Computed values

| compound | functional | remark | per-path rate constant for hopping along the foot of the step at 25 °C [s⁻¹] | per-path rate constant for hopping along the foot of the step at 100 °C [s⁻¹] | per-path rate constant for hopping along the foot of the step at 250 °C [s⁻¹] | per-path rate constant for hopping along the foot of the step at 400 °C [s⁻¹] |
|---|---|---|---|---|---|---|
| lone W adatom on stepped Cu(111) at the B step (triangular microfacet) | transition-state theory on RPBE with r2SCAN+rVV10's prefactor | the same calculation in r2SCAN+rVV10 missed its lab check on barriers; the adatom is metastable, as it's lower once it enters or rearranges the surface; functionals disagree on its spin | 3.3e+07 | 2.9e+08 | 3.3e+09 | 1.3e+10 |